{"compound": "acetic acid adsorbed on α-quartz SiO2(0001) with 9.7 geminal silanols per nm²", "system": "coverage 0.70 per nm², intact", "method": "CCSD(T)-corrected RPA+rSE//r2SCAN+rVV10", "remark": "this method missed its lab check", "binding energy to the surface (negative if bound) [eV]": -0.63}
{"compound": "SiH3(NiPr2) adsorption on Ge(100)-2×1 with a single Cl on each atom of every dimer", "system": "coverage 0.78 per nm², intact", "method": "HSE06-D3//r2SCAN+rVV10", "remark": "not checked against measurements; at best metastable, as a reacted form is lower in r2SCAN+rVV10", "binding energy to the surface (negative if bound) [eV]": -0.46}
{"compound": "AlMe2Cl adsorbed on fluorinated anatase TiO2(101), with 5.2 terminal F and 5.2 bridging F per nm²", "system": "coverage 0.86 per nm², intact", "method": "RPBE-D3//r2SCAN+rVV10", "remark": "not checked against measurements; counts from the monomer, though the vapour can be largely dimers; a bond of the surface opens", "binding energy to the surface (negative if bound) [eV]": -0.54}
{"compound": "cyclo[C(CH2CH3)CH2CH2CH2CH](ads) on Ni(111)", "method": "r2SCAN+rVV10//rev-vdW-DF2", "remark": "the same calculation in rev-vdW-DF2 missed its lab check", "ΔE_ads (negative for stable adsorption) [eV]": -1.32, "formation energy referenced to gas-phase CH4 and H2 [eV]": 5.33}
{"compound": "TiBr4 adsorption on Si(100)-2×1 with a single Cl on each atom of every dimer", "system": "coverage 0.85 per nm², intact", "method": "r2SCAN+rVV10", "remark": "not checked against measurements", "binding energy to the surface (negative if bound) [eV]": -0.35}
{"compound": "N adatom on amorphous InGaZnO4 with 6.9 OH/nm²", "system": "coverage 0.86 per nm²", "method": "rev-vdW-DF2//r2SCAN+rVV10", "remark": "not checked against measurements; one small patch, and a learned potential made the glass; the surface is metastable, as it has a lower form; a bond of the surface opens", "binding energy to the surface (negative if bound) [eV]": -2.16, "adsorption energy per half N2 molecule consumed, free N2 as reference [eV]": 3.00}
{"compound": "SiBr2 adsorbed on the Si-terminated (10-11) surface of hexagonal MoSi2", "method": "rev-vdW-DF2", "remark": "this method missed its lab check; some starts fell apart, so it may be short-lived", "ΔE_ads (negative for stable adsorption) [eV]": -2.45, "formation energy w.r.t. HBr(g) + SiH4(g) + H2(g) [eV]": -2.67}
{"compound": "CH3CH2OH adsorbed on Rh(111) precovered with 6.0 Cl per nm²", "system": "1.01 nm² cell", "method": "RPBE//rev-vdW-DF2", "remark": "the same calculation in rev-vdW-DF2 missed its lab check on clean surfaces", "ΔE_ads (negative for stable adsorption) [eV]": 0.00, "coverage-induced change in adsorption energy from the clean surface (positive if weaker) [eV]": -0.05}
{"compound": "Ru(CH2CHCHCH2)(PhEt) adsorbed on Ru(0001) precovered with 7.5 H per nm²", "system": "1.59 nm² cell, PhEt: ethylbenzene", "method": "optB88-vdW//rev-vdW-DF2", "remark": "the same calculation in rev-vdW-DF2 missed its lab check on clean surfaces", "ΔE_ads (negative for stable adsorption) [eV]": -3.04, "coverage-induced change in adsorption energy from the clean surface (positive if weaker) [eV]": 0.22}
{"compound": "butanal adsorbed on hydroxylated monoclinic HfO2(-111), with 2.3 terminal OH and 2.3 bridging OH per nm²", "system": "coverage 0.76 per nm², intact", "method": "rev-vdW-DF2//r2SCAN+rVV10", "remark": "not checked against measurements; a bond of the surface opens", "binding energy to the surface (negative if bound) [eV]": -1.26}
{"compound": "NH/monolayer MoS2, freestanding", "system": "coverage 0.72 per nm², intact", "method": "rev-vdW-DF2//r2SCAN+rVV10", "remark": "not checked against measurements", "binding energy to the surface (negative if bound) [eV]": -2.00}
{"compound": "SiMe4 adsorbed on bare Cu2O(111)", "system": "coverage 0.81 per nm², intact", "method": "RPBE-D3//r2SCAN+rVV10", "remark": "not checked against measurements", "binding energy to the surface (negative if bound) [eV]": -0.91}
{"compound": "HfCp2Cl2 adsorbed on amorphous Al2O3 with 7.2 OH per nm²", "system": "coverage 0.90 per nm², intact", "method": "RPBE-D3//r2SCAN+rVV10", "remark": "not checked against measurements; one small patch, and a learned potential made the glass; the surface is metastable, as it has a lower form", "binding energy to the surface (negative if bound) [eV]": -1.23}
{"compound": "CH3CHCH2 adsorbed on the Al/Sc termination of Al3Sc(111)", "method": "optB88-vdW//rev-vdW-DF2", "remark": "the same calculation in rev-vdW-DF2 missed its lab check", "ΔE_ads (negative for stable adsorption) [eV]": -0.86, "formation energy referenced to gas-phase CH4 and H2 [eV]": 1.94}
{"compound": "aniline adsorbed on a free monolayer of h-BN", "system": "coverage 0.74 per nm², intact", "method": "ωB97M-V//r2SCAN+rVV10", "remark": "not checked against measurements", "binding energy to the surface (negative if bound) [eV]": -0.66}
{"compound": "adsorption structure of NbCl5 on unterminated cubic TaN(100), distorted", "system": "coverage 0.65 per nm², intact", "method": "vdW-DF2", "remark": "the same calculation in r2SCAN+rVV10 missed its lab check; the clean slab has a lower form in this method; distant slab atoms move, so it may depend on the cell's size; the thin slab distorts; the surface is metastable, as it has a lower form", "binding energy to the surface (negative if bound) [eV]": -4.76}
{"compound": "O2 adsorbed on the Al/Co termination of CoAl(110)", "method": "r2SCAN+rVV10//rev-vdW-DF2", "remark": "the same calculation in rev-vdW-DF2 missed its lab check; some starts fell apart, so it may be short-lived; the slab's lower magnetic state isn't used", "ΔE_ads (negative for stable adsorption) [eV]": -2.16, "formation energy referenced to gas-phase H2O and H2 [eV]": 2.81}
{"compound": "HexSH adsorbed on bare TiN(100)", "system": "coverage 0.86 per nm², intact", "method": "r2SCAN+rVV10", "remark": "this method missed its lab check", "binding energy to the surface (negative if bound) [eV]": -1.30}
{"compound": "CO_ad on the mixed Co–Si termination of CoSi(100) already covered by Si adatoms at an areal density of 13.7 nm⁻²", "system": "1.17 nm² cell", "method": "r2SCAN+rVV10//rev-vdW-DF2", "remark": "the same calculation in rev-vdW-DF2 missed its lab check on clean surfaces; an adsorbed state may be short-lived; the slab's lower magnetic state isn't used", "ΔE_ads (negative for stable adsorption) [eV]": -0.52, "coverage-induced change in adsorption energy from the clean surface (positive if weaker) [eV]": 1.74}
{"compound": "atomic F adsorbed on hydroxylated monoclinic ZrO2(-111), with 2.3 terminal OH, 2.3 bridging OH and 2.3 H2O per nm²", "system": "coverage 0.75 per nm²", "method": "rev-vdW-DF2//r2SCAN+rVV10", "remark": "not checked against measurements", "binding energy to the surface (negative if bound) [eV]": -2.83, "adsorption energy per half F2 molecule consumed, free F2 as reference [eV]": -1.66}
{"compound": "H2O adsorbed on bare Cu(100)", "system": "coverage 0.99 per nm², intact", "method": "RPA@PBEsol//r2SCAN+rVV10", "remark": "this method missed its lab check", "binding energy to the surface (negative if bound) [eV]": -0.24}
{"compound": "HN(CH3)2 on MnP-type RhSi(011), Si-terminated, in the b < a < c axis setting", "method": "RPBE//rev-vdW-DF2", "remark": "the same calculation in rev-vdW-DF2 missed its lab check", "ΔE_ads (negative for stable adsorption) [eV]": -0.81, "formation energy w.r.t. CH4(g) + NH3(g) + H2(g) [eV]": 1.39}
{"compound": "O2 adsorbed on C49 TiSi2(021) with Si termination (a < c < b setting)", "method": "optB88-vdW//rev-vdW-DF2", "remark": "the same calculation in rev-vdW-DF2 missed its lab check; some starts fell apart, so it may be short-lived", "ΔE_ads (negative for stable adsorption) [eV]": -2.88, "formation energy referenced to gas-phase H2O and H2 [eV]": 1.89}
{"compound": "Mo(CO)6 adsorbed on Si0.5Ge0.5(100)-(2×1), with one H on each dimer atom", "system": "coverage 0.82 per nm², intact", "method": "ωB97M-V//r2SCAN+rVV10", "remark": "not checked against measurements; one random arrangement of the alloy", "binding energy to the surface (negative if bound) [eV]": -0.52}
{"compound": "HCHO adsorbed on Si-terminated PtSi(011) (axes b < a < c)", "method": "rev-vdW-DF2", "remark": "this method missed its lab check", "ΔE_ads (negative for stable adsorption) [eV]": -2.01, "formation energy w.r.t. CH4(g) + H2O(g) + H2(g) [eV]": 0.33}
{"compound": "WF6 adsorbed on 4H-SiC(0001), with one OH on each top Si atom", "system": "coverage 1.02 per nm², intact", "method": "RPBE-D3//r2SCAN+rVV10", "remark": "not checked against measurements; an idealized termination", "binding energy to the surface (negative if bound) [eV]": -0.28}
{"compound": "4-hydroxypent-3-en-2-one adsorbed on the bare Ir(111) surface", "system": "coverage 0.98 per nm², intact", "method": "rev-vdW-DF2", "remark": "the same calculation in r2SCAN+rVV10 missed its lab check", "binding energy to the surface (negative if bound) [eV]": -1.28}
{"compound": "tBuOH adsorbed on bare Mo(110)", "system": "coverage 0.89 per nm², intact", "method": "rev-vdW-DF2", "remark": "the same calculation in r2SCAN+rVV10 missed its lab check", "binding energy to the surface (negative if bound) [eV]": -1.03}
{"compound": "atomic Cl adsorbed on bare diamond(100), with symmetric dimers (2×1)", "system": "coverage 0.99 per nm²", "method": "ωB97M-V//r2SCAN+rVV10", "remark": "the same calculation in r2SCAN+rVV10 missed its lab check", "binding energy to the surface (negative if bound) [eV]": -2.98, "adsorption energy per half Cl2 molecule consumed, free Cl2 as reference [eV]": -1.73}
{"compound": "SiMe3(OH) adsorbed on β-Si3N4(0001) with 6.0 NH2 and 6.0 NH per nm²", "system": "coverage 0.67 per nm², intact", "method": "rev-vdW-DF2//r2SCAN+rVV10", "remark": "not checked against measurements", "binding energy to the surface (negative if bound) [eV]": -0.57}
{"compound": "Zr(NEtMe)4 adsorbed on fluorinated wurtzite ZnO(10-10), with 11.9 F per nm²", "system": "coverage 0.50 per nm², intact", "method": "RPBE-D3//r2SCAN+rVV10", "remark": "not checked against measurements; the surface is metastable, as it has a lower form; a bond of the surface opens", "binding energy to the surface (negative if bound) [eV]": -2.54}
{"compound": "TiF4 on clean Co(0001)", "system": "coverage 1.19 per nm², intact", "method": "rev-vdW-DF2", "remark": "the same calculation in r2SCAN+rVV10 missed its lab check", "binding energy to the surface (negative if bound) [eV]": -0.37}